BaSrTe2 (P4/mmm), at 300 K by r²SCAN+rVV10 => cubic force at classical thermal amplitudes (% of harmonic) 20, percent 4-phonon contribution to τ⁻¹ of heat-carrying phonons 17, percentage contribution of tunneling to thermal conductivity 1
YAu2(SO4)4 (C2/m), at 600 K by r2SCAN => frequency at 50% cumulative lattice thermal conductivity 47 cm^-1, frequency at 90% cumulative lattice thermal conductivity 441 cm^-1